We ran PBE+D3(BJ) on MoReS2Te2 [Cm] and found that its mean spacing of the layers is 6.372 Å.
When SnPt2SSe5 [Cm] is calculated with PBE+D3(BJ), the mean spacing of the layers is 5.209 Å.
We ran r2SCAN+D3(BJ) on NbWSe4 [C2/m] and found that its mean spacing of the layers is 6.442 Å.
We ran PBE+D3(BJ) on Sb4SeTe5 [Cm] and found that its mean spacing of the layers is 9.870 Å.
We ran PBE+D3(BJ) on In6Se5S [Cm] and found that its mean spacing of the layers is 8.273 Å.
We ran PBE+D3(BJ) on TaSnSe4 [P2/m] and found that its mean spacing of the layers is 5.914 Å.
When TaSnTe4 [P2/m] is calculated with rVV10, the mean spacing of the layers is 6.463 Å.
We ran rev-vdW-DF2 on NiPtO4 [P2/m] and found that its mean spacing of the layers is 4.219 Å.
We ran PBE+D3(BJ) on InSb3Te6 [Cm] and found that its mean spacing of the layers is 9.897 Å.
We ran PBE+D3(BJ) on NbMoS4 [C2/m] and found that its mean spacing of the layers is 5.932 Å.
When VSnSe4 [P2/m] is calculated with PBE+D3(BJ), the mean spacing of the layers is 5.672 Å.
When Ga4SeS3 [Cm] is calculated with r2SCAN+D3(BJ), the mean spacing of the layers is 7.814 Å.
We ran PBE+D3(BJ) on In3Ga3S2Se4 [Cm] and found that its mean spacing of the layers is 8.062 Å.
We ran PBE+D3(BJ) on HfPtS4 [P2/m] and found that its mean spacing of the layers is 5.630 Å.
When MoReS2Se2 [Cm] is calculated with PBE+D3(BJ), the mean spacing of the layers is 6.214 Å.
When AgSO3F [C2/m] is calculated with PBE+D3(BJ), the mean spacing of the layers is 4.697 Å.
When CdNi2Br6 [C2/m] is calculated with rev-vdW-DF2, the mean spacing of the layers is 6.157 Å.
We ran PBE+D3(BJ) on MoReS3Se [Pm] and found that its mean spacing of the layers is 6.104 Å.
When W3S4Se2 [Cm] is calculated with PBE+D3(BJ), the mean spacing of the layers is 6.159 Å.
When Sb4Se3Te3 [Cm] is calculated with PBE+D3(BJ), the mean spacing of the layers is 9.667 Å.
We ran PBE+D3(BJ) on NbWS3Se [C2/m] and found that its mean spacing of the layers is 6.084 Å.
When AlTaTe4 [P2/m] is calculated with PBE+D3(BJ), the mean spacing of the layers is 6.381 Å.
When HfTaSe2Te2 [Pm] is calculated with PBE+D3(BJ), the mean spacing of the layers is 6.374 Å.
When ordered Hf0.5Ti0.5S0.5Se1.5 [Pm] is calculated with PBE+D3(BJ), the mean spacing of the layers is 5.907 Å.